DFT results

* reaction Ti(CH3)2Cp2* + H* → Ti(CH3)2(Cp)* + CpH* on N/Ti-terminated TiN(100): rev-vdW-DF2 (remark: this method puts whole depositions too far uphill) reaction energy (each species adsorbed separately) -0.88 eV
* amorphous In-Ga mixed oxide with a molar In-to-Ga ratio of 3:1, O atom (bonded to 3 In and 1 Ga; 3.99 Å from the defect) at interstitial H (charge +1; as a hydroxyl; nearest metals Ga at 2.2 Å, In at 2.6 Å, In at 2.6 Å, In at 2.7 Å and In at 2.7 Å): r2SCAN meta-GGA (remark: not checked against measurements; a learned potential made the glass; without the cell's charged background, about 0.2 eV higher per unit of positive charge; with the core hole its sign may differ) initial-state O 1s binding-energy shift (relative to its element's mean in the defect-free film) 0.17 eV, initial-state O 1s binding-energy shift (relative to the same atom without the defect) 0.31 eV
* Si$_{3}$H$_{8}$* splitting into SiH$_{3}$SiH$_{2}$* and SiH$_{3}$* on the (111) facet of C54-TiSi$_{2}$, Si-terminated, with 4.4 CH$_{3}$CH(CH$_{3}$)O per nm² preadsorbed, simulation cell of 1.36 nm² in the surface plane: RPBE//rev-vdW-DF2 (remark: the surface itself rearranges; the layer rearranges into a higher form than its reference, and a lower one may exist; an adsorbed state may be short-lived; the layer has a lower arrangement that the search missed; the saddle has no imaginary mode on a rigid slab; counts from the reactant's rearranged layer; the top may be too high, as its layer is in a higher form than the reactant's; the search may have missed a lower arrangement of the layer) reverse activation barrier from the separately adsorbed products 1.17 eV
* Ta-doped Σ13 (320)[001] symmetric tilt GB in fcc Cu, areal solute density 1.45 atoms/nm²: DFT (PBEsol) (remark: the same calculation in r2SCAN missed its lab check) segregation energy from its most stable site in bulk Cu (negative if bound) (most stable site) -0.81 eV
* gaseous CoCp(PF3), name: (cyclopentadienyl)(trifluorophosphine)cobalt: PBE0-D3(BJ)//ωB97X-D3(BJ) (remark: not checked against measurements; a ground state's spin is unsure) adiabatic ionization energy 7.15 eV
* amorphous Ga-Zn mixed oxide with a molar Ga-to-Zn ratio of 1:1, Ga atom (bonded to 4 O; 2.66 Å from the defect) at interstitial H (charge +1; as a hydroxyl; nearest metals Ga at 2.3 Å, Zn at 2.4 Å, Zn at 2.5 Å, Ga at 2.7 Å and Ga at 2.8 Å): LAK on r2SCAN geometries (remark: such values missed their lab check; a learned potential made the glass) quadrupole coupling C_Q of ⁷¹Ga -13.2 MHz
* fivefold site of ScF$_{3}$(100), reaction Sc* + 3 F* + 2 H2O(g) → Sc vacancy + ScF(OH)2(g) + 2 HF(g) at a top Sc atom (originally bonded to 5 F), lateral cell area of 1.62 nm²: r2SCAN+rVV10 (remark: this method missed its lab check on which materials etch; includes a rearrangement of the surface; the vacancy's form may be peculiar to r2SCAN+rVV10) overall reaction energy per atom removed 6.65 eV
* IrAl (Pm-3m), Pt on Ir's site: r2SCAN meta-GGA (remark: not checked against measurements; the ideal crystal is unstable in this method) solution energy (against bulk Pt and bulk Ir) 0.57 eV
* bare Mo(110), ordered monolayer of the thiol C7H8S (R-SH → RS* + ½ H2, R = benzyl), 4.09 molecules per nm², 2 per cell: BEEF-vdW on rev-vdW-DF2 geometries (remark: this kind of calculation missed its lab check; such changes were mostly too negative) change in work function on coating -1.32 eV
* diffusion of Mn along the (10$\bar{1}$2)[1$\bar{2}$10] symmetric tilt GB in hcp Ru: r2SCAN meta-GGA (remark: this method missed its lab check; may depend on the cell's width) activation energy in the easiest direction minus the bulk's -1.27 eV, activation energy in the easiest direction minus the bulk's, plus the segregation energy -1.65 eV
* H_O (one H on an O site) in amorphous In-Ga-Mg oxide with In:Ga:Mg = 1:1:1, site mean: HSE06 hybrid DFT (remark: a learned potential made the glass; not checked against measurements) reaction energy per H of filling the vacancy from H2 gas (negative if favourable) (charge 0 when empty and +1 when filled, Fermi level at the conduction band minimum) 0.18 eV, reaction energy per H of filling the vacancy from H2 gas (negative if favourable) (charge +2 when empty and +1 when filled, Fermi level at the conduction band minimum) -0.96 eV
* elementary step SiH$_{3}$CH$_{3}$* ⟶ CH$_{3}$* + SiH$_{3}$* on CoSi$_{2}$(111) (Si termination) precovered with 6.3 CH$_{2}$CHCH$_{2}$/nm², simulation cell of 1.12 nm² in the surface plane: harmonic transition-state theory on RPBE//rev-vdW-DF2 (remark: the barrier may be too high, as the path starts above the reactants' lowest state; a structure isn't fully relaxed; the surface itself rearranges; the layer rearranges into a higher form than its reference, and a lower one may exist; the search may have missed a lower arrangement of the layer; the barrier may be too low, as DFT didn't follow the whole path) log10 of the reaction probability per collision from the gas (300 °C, if the layer doesn't block it) -40.3
* amorphous In-Zn mixed oxide with a molar In-to-Zn ratio of 1:2, In atom (bonded to 5 O; 3.91 Å from the defect) at interstitial H (charge -1; as H on metal; nearest metals Zn at 1.6 Å, In at 1.8 Å, Zn at 2.3 Å, Zn at 3.3 Å and In at 3.4 Å): LAK on r2SCAN geometries (remark: such values missed their lab check, which had only other elements; a learned potential made the glass; usually not the lowest form at this charge) quadrupole coupling C_Q of ¹¹⁵In 210 MHz
* bcc W Σ13(510)[001] symmetric tilt GB with H solute, interstitial solute, N/A = 3.91 nm⁻²: LAK + Landauer transport (remark: the same calculation in r2SCAN missed its lab check on pure metals' clean boundaries; may not be converged) specific resistance added to the clean boundary's -0.095 fΩ m², specific resistance 0.762 fΩ m², mean electron reflection probability 37.2 %, Landauer conductance per area 0.4877 ×10¹⁵ S/m²
* InP (indium phosphide), Se on the P site next to an In-site vacancy, most favourable atomic arrangement for each defect charge: HSE06 hybrid DFT (remark: the spin is unsure) lowest principal value of the elastic dipole (positive if it expands the crystal) (charge 0) -2.2 eV, middle principal value of the elastic dipole (positive if it expands the crystal) (charge 0) -2.2 eV, highest principal value of the elastic dipole (positive if it expands the crystal) (charge 0) 0.9 eV
* reaction Si3H8* → SiH3SiH2* + SiH3* on Ru/Si-terminated CsCl-type RuSi(110) precovered with 7.2 Cl per nm², simulation cell of 0.97 nm² in the surface plane: harmonic transition-state theory on optB88-vdW//rev-vdW-DF2 (remark: the same calculation in rev-vdW-DF2 missed its lab check on clean surfaces' barriers; the surface itself rearranges; the layer rearranges into a higher form than its reference, and a lower one may exist; it may split as it lands; only an estimate, as no saddle converged) log10 of the forward rate constant in s⁻¹ (200 °C) 4.9, log10 of the forward rate constant in s⁻¹ (300 °C) 6.3, log10 of the forward rate constant in s⁻¹ (400 °C) 7.2
* amorphous In-Ga-Zn oxide (In:Ga:Zn = 1:3:6), O atom (of a hydroxyl; neighbours Ga at 1.96 Å (which has 5 O), Zn at 2.11 Å (5 O); H at 0.981 Å; 0.98 Å from the defect) at interstitial H (charge -1; as a hydroxyl; nearest metals Ga at 2.5 Å, Zn at 2.7 Å, Ga at 2.8 Å, Zn at 2.9 Å and In at 2.9 Å): r2SCAN meta-GGA (remark: not checked against measurements; a learned potential made the glass; metals trap two of the electrons, and in HSE06 such forms are almost never as stable as charge +1; includes a lasting rearrangement of the glass; without the cell's charged background, about 0.2 eV higher per unit of positive charge; with the core hole its sign may differ) initial-state O 1s binding-energy shift (relative to its element's mean in the defect-free film) -0.58 eV, initial-state O 1s binding-energy shift (relative to the same atom without the defect) -0.13 eV
* layered hexagonal (held flat) AlN with Mg on 12.5% of the cation sites and Hf on 12.5% of the cation sites, with the dopants filling whole columns along c, Al$_{36}$Mg$_{6}$Hf$_{6}$N$_{48}$ cell at its equilibrium lattice parameters: r2SCAN meta-GGA (remark: not checked against measurements) lattice constant a 3.369 Å, lattice constant c 4.302 Å
* 4H-SiC slab with SiO$_{2}$-covered polar surfaces, Si atom (bonded to 4 C at 1.73 to 1.95 Å; 2.8 Å from the defect's centre; 3.7 Å into the 4H-SiC from the interface at the Si face (0001) of 4H-SiC) at a Si vacancy (charge +2; 5.8 Å into the 4H-SiC from the interface at the Si face (0001) of 4H-SiC) in a stack: r2SCAN ΔSCF on HSE06 geometries (remark: atoms' shifts narrowly missed their lab check; one small model of the interface; atoms move off their sites; the frozen core made Si's shifts 12% too large in test molecules) core-level Si 2p binding-energy shift (relative to the mean line inside the 4H-SiC without the defect) 0.35 eV
* Si (silicon), substitutional As next to substitutional Sb, total magnetization (μB): 1 for q = +1, 0 for q = 0: HISS (remark: it has rearranged away from the named sites; the pair isn't bound at some charges) mass-weighted displacement ΔQ between the charge states (+1/0) 8.64 amu^½ Å, largest displacement of an atom between the charge states (+1/0) 0.89 Å
* Ga$_{2}$Se$_{2}$Te monolayer, α-In$_{2}$Se$_{3}$ structure, selenium-gallium-selenium-gallium-tellurium from the bottom, homogeneous switching at fixed cell, polar state with the fourfold cation beneath: DFT (PBEsol) (remark: not checked against measurements; rough, as the gap is nearly or fully closed; the gap closes away from the polar form, so it's sensitive to the k-mesh) switching barrier (from the polar form) 83.33 meV per 5-atom cell, switching barrier (back from the reversed form) 55.05 meV per 5-atom cell
* the aqueous cleavage of the Si-Ge bond of Si(GeH3)(OH)2-GeH3 (a cluster model of SiGe) by OH⁻, no further explicit waters, etchant at 1 mol/L, associative path: r2SCAN-D4/SMD//B3LYP-D4 (remark: this method missed its lab check; in ωB97M-V/SMD it lies below a neighboring minimum, so is no barrier from that side; with so few waters the separated reactants lie too high, so the etchant seems too reactive) Gibbs energy of the second transition state relative to the separated reactants (Si-Ge breaks, 25 °C) -62.9 kJ/mol
* pristine MgO(100), surface O atom (bonded to 2 Mg, and to Ti of the adsorbate; 0.7 Å above the adsorbate-free surface's top heavy atom) beside the adsorbed product of the step TiCl4 → TiCl3* + Cl*, adsorbed at an areal density of 0.71/nm²: PBEsol ΔSCF on r2SCAN+rVV10 geometries (remark: its lab check passed, but had no case like this; the product may have lower forms) core-level O 1s binding energy (from the vacuum level of the adsorbate-free surface, calibrated to one measured line) 534.38 eV, core-level O 1s binding-energy shift (relative to the substrate's own line) 0.34 eV
* AlN (aluminum nitride), B on the Al site next to interstitial N, charge +1, spin 1, about Cs symmetry, nucleus: B with 4 N at 1.61 to 1.63 Å, part of the defect, 1.62 Å from the atom with the most spin: HSE06 hybrid DFT (remark: the ground state is unsure) quadrupole coupling eQVzz/h of ¹¹B 1.22 MHz, field-gradient asymmetry η 0.32, net spin on the atom (in its Voronoi cell) 0.052 electrons, net s spin on the atom (in its PAW sphere) 0.006 electrons, net p spin on the atom (in its PAW sphere) 0.035 electrons
* germanium (100)-(2×1) surface whose dimers each carry one OH and one H, with OH always on the same side of the row, etch step (*Ge)2(*GeH)Ge(OH) + HF(g) → (*Ge)2GeF(OH) + *GeH2 (HF breaking the Ge-Ge dimer bond), reacting Ge with initial Ge–O 1.80 Å and Ge–Ge 2.44, 2.45, 2.51 Å, 2.51 Å bond cleaved, 1.28 nm² supercell: transition-state theory on rev-vdW-DF2//r2SCAN+rVV10 (remark: r2SCAN+rVV10 missed its lab check on barriers) log10 of the rate of crossing the barrier in s⁻¹ (from the gas at 1 Torr, per free site, 250 °C) -4.3, log10 of the rate of crossing the barrier in s⁻¹ (from the gas at 1 Torr, per free site, 600 °C) -1.2, log10 of the rate constant of crossing the barrier in s⁻¹ (from the adsorbed state, 25 °C) -12.3, log10 of the rate constant of crossing the barrier in s⁻¹ (from the adsorbed state, 250 °C) -1.2, log10 of the rate constant of crossing the barrier in s⁻¹ (from the adsorbed state, 600 °C) 4.8
* cubic dysprosium oxide, interstitial Co: r2SCAN with HSE06 band edges (remark: a lower state may be missing; such peaks were too low in GaN) emission peak if radiative (electron capture at charge +2) 1.34 eV
* TaN (tantalum nitride) (Fm$\bar{3}$m, no. 225), isolated [110] wire in vacuum, 1.02 nm in diameter,, Ta$_{12}$N$_{12}$ per period, 24 atoms in total: PBEsol on rescaled r2SCAN geometries (remark: not checked against measurements) excess energy over the bulk crystal (0 K) 0.525 eV/atom, excess energy per nominal surface area (0 K) 2.04 J/m²
* monoclinic ZrO2 (P21/c), Mn migration by the interstitial mechanism, path: the lowest for long-range travel along one line, charge +2: HSE06 hybrid DFT (remark: a change of spin could lower the barrier; a rival form or path lies close; not checked against measurements) migration volume (positive if pressure raises the barrier) 5.5 Å³
* adjacent Nb_W–F_S complex in free-standing monolayer 2H-WS$_{2}$: HSE06 hybrid DFT (remark: such sites, shapes and spins missed their lab check) Bader charge of the Nb atom (charge -1) 1.75 e, distance from the F atom to its nearest neighbour, W (charge -1) 2.11 Å, Bader charge of the F atom (charge -1) -0.76 e
* GaAs (gallium arsenide), Pt on the Ga site, defect charge of -1: r2SCAN + T-matrix (remark: not checked against measurements; the defect's scattering is probably a little low; a charged defect's resonance can depend on the cell's size; rough, as its electronic state depends on the k-points; sensitive to a small gap between the defect's levels) lowest resonant phonon-scattering frequency (sharp or broad, from the scattering phase shifts) 1.3 THz
* Al$_{7}$BN$_{8}$ (Cm, no. 8), Si on the N site, ordered alloy, Wyckoff position 2a, neighbors: 1 B + 3 Al, mean distance 1.83 Å: r2SCAN with HSE06 band edges (remark: an unsure finite-size correction; the host's gap may be too narrow; this method missed its lab check) transition level above valence band (+5/+4) 1.96 eV, transition level below conduction band (+5/+4) 3.12 eV, transition level above valence band (+4/+3) 2.22 eV, transition level below conduction band (+4/+3) 2.86 eV, transition level above valence band (+3/0) 2.55 eV, transition level below conduction band (+3/0) 2.54 eV
* Al (aluminum) (Fm$\bar{3}$m, no. 225), vacancy-assisted Hf migration, occupying the Al lattice site, associated with a missing Al atom: r2SCAN meta-GGA magnetic moment of Hf (in the lowest state) 0 μB, relaxation volume (in the lowest state) 3.2 Å³, shortest Hf-Al distance (in the lowest state) 2.85 Å